First-principles data

r²SCAN with HSE06 band edges gives an Au interstitial in ZrO₂ (Pca2₁) (under the most favourable growth conditions for the dopant, Δμ_Au = 0 eV relative to the elemental phase) (remark: a lower state may be missing; not checked against measurements) a ΔEf(q = +3) with the Fermi energy at the VBM of 0.52 eV, a ΔEf(q = +2) with the Fermi energy at the VBM of 2.26 eV, a ΔEf(q = +1) with the Fermi energy at the VBM of 3.99 eV, a ΔEf(q = 0) with the Fermi energy at the VBM of 7.51 eV and a formation energy with the Fermi level at midgap of 6.74 eV. r²SCAN with HSE06 band edges gives P incorporated on the N sublattice in alpha-Si₃N₄ (at the 6c position, 3 × Si at ⟨d⟩ = 1.73 Å, under the growth limit most favourable to the dopant (Δμ_P = -0.11 eV, Δμ_N = -2.04 eV, zero = pure element)) (remark: not converged with the cell's size; not checked against measurements) a ΔEf(q = +2) with the Fermi energy at the VBM of 1.42 eV, a ΔEf(q = +1) with the Fermi energy at the VBM of 1.88 eV, a ΔEf(q = 0) with the Fermi energy at the VBM of 3.03 eV, a ΔEf(q = -1) with the Fermi energy at the VBM of 8.40 eV, a ΔEf(q = -2) with the Fermi energy at the VBM of 13.22 eV and a formation energy with the Fermi level at midgap of 3.03 eV. r²SCAN with HSE06 band edges gives a Mo interstitial in cubic Dy₂O₃ (under the most favourable growth conditions for the dopant, Δμ_Mo = 0 eV relative to the elemental phase) (remark: a lower state may be missing; an unsure finite-size correction; the guest's 4f shell is frozen; not checked against measurements) a ΔEf(q = +6) with the Fermi energy at the VBM of -8.62 eV, a ΔEf(q = +5) with the Fermi energy at the VBM of -7.71 eV, a ΔEf(q = +4) with the Fermi energy at the VBM of -6.42 eV, a ΔEf(q = +3) with the Fermi energy at the VBM of -4.97 eV and a formation energy with the Fermi level at midgap of 3.20 eV. HSE06 predicts that Ru incorporated on the W sublattice in 2H-WSe₂ (chemical potentials referenced to the elemental phases) (remark: a lower state may be missing; a hybrid suits this metal reservoir poorly; not checked against measurements) has a ΔEf(q = -1) with the Fermi energy at the VBM of 3.11 eV. r²SCAN with HSE06 band edges predicts that Ge incorporated on the C sublattice in B₄C (Cm) (2a site, 6-fold coordinated by B, average neighbour distance 1.74 Å, at the chemical potentials giving the lowest formation energy, μ_Ge = 0 eV and μ_C = -0.55 eV referenced to the elements) (remark: not checked against measurements) has a ΔEf(q = 0) with the Fermi energy at the VBM of 1.99 eV, a ΔEf(q = -2) with the Fermi energy at the VBM of 9.74 eV and a formation energy with the Fermi level at midgap of 1.99 eV. r²SCAN with HSE06 band edges predicts that interstitial Li in diamond cubic Si (Fd-3m) (in the growth that favours it most, with chemical potentials relative to the elements of -0.42 eV for Li) (remark: a lower state may be missing; not checked against measurements) has a ΔEf(q = +1) with the Fermi energy at the VBM of -0.20 eV and a formation energy with the Fermi level at midgap of 0.37 eV. r²SCAN with HSE06 band edges gives a Si interstitial in ordered In₀.₁₂₅Al₀.₈₇₅N (Cm) (ordered alloy, μ(Si) = -2.71 eV vs. the pure element) (remark: a lower state may be missing; not converged with the cell's size; not checked against measurements) a ΔEf(q = +1) with the Fermi energy at the VBM of 7.87 eV, a ΔEf(q = 0) with the Fermi energy at the VBM of 10.72 eV, a ΔEf(q = -1) with the Fermi energy at the VBM of 14.26 eV and a ΔEf(q = -2) with the Fermi energy at the VBM of 18.57 eV. r²SCAN with HSE06 band edges gives a Ru interstitial in CuAu-ordered Ga₀.₅Al₀.₅As (alloy with ordered site occupancies, growth conditions best suited to forming the defect, μ_Ru − μ_Ru(elemental) = -0.6 eV) (remark: a lower state may be missing; not checked against measurements) a ΔEf(q = +2) with the Fermi energy at the VBM of 1.89 eV, a ΔEf(q = +1) with the Fermi energy at the VBM of 2.34 eV, a ΔEf(q = 0) with the Fermi energy at the VBM of 3.12 eV, a ΔEf(q = -1) with the Fermi energy at the VBM of 5.19 eV, a ΔEf(q = -2) with the Fermi energy at the VBM of 6.81 eV and a formation energy with the Fermi level at midgap of 3.12 eV. r²SCAN with HSE06 band edges gives Sc on Al's site in zinc-blende AlAs (F-43m) (in the growth that favours it most, with chemical potentials relative to the elements of -3.19 eV for Sc and -1.25 eV for Al) (remark: not checked against measurements) a ΔEf(q = 0) with the Fermi energy at the VBM of 1.48 eV and a formation energy with the Fermi level at midgap of 1.48 eV. r²SCAN with HSE06 band edges gives Ru incorporated on the Ba sublattice in tetragonal BaTiO₃ (P4mm) (optimal growth conditions for doping, Ru at 0 eV and Ba at -5.08 eV on a chemical-potential scale where the pure elements are 0) (remark: the perfect host is probably unstable at 0 K; an unsure finite-size correction; not checked against measurements) a ΔEf(q = +6) with the Fermi energy at the VBM of -4.54 eV. r²SCAN with HSE06 band edges predicts that P on Mg's site in rutile MgF2 (P42/mnm) (in the growth that favours it most, with chemical potentials relative to the elements of 0 eV for P and -4.81 eV for Mg) (remark: not checked against measurements) has a ΔEf(q = +1) with the Fermi energy at the VBM of -1.64 eV, a ΔEf(q = 0) with the Fermi energy at the VBM of 4.47 eV, a ΔEf(q = -1) with the Fermi energy at the VBM of 11.91 eV, a ΔEf(q = -2) with the Fermi energy at the VBM of 19.58 eV and a formation energy with the Fermi level at midgap of 3.10 eV. r²SCAN with HSE06 band edges gives a Pt interstitial in 2H-AlN (under the most favourable growth conditions for the dopant, Δμ_Pt = -0.25 eV relative to the elemental phase) (remark: a lower state may be missing; not checked against measurements) a ΔEf(q = +1) with the Fermi energy at the VBM of 6.02 eV, a ΔEf(q = 0) with the Fermi energy at the VBM of 7.97 eV, a ΔEf(q = -1) with the Fermi energy at the VBM of 13.26 eV, a ΔEf(q = -3) with the Fermi energy at the VBM of 24.81 eV and a formation energy with the Fermi level at midgap of 7.97 eV.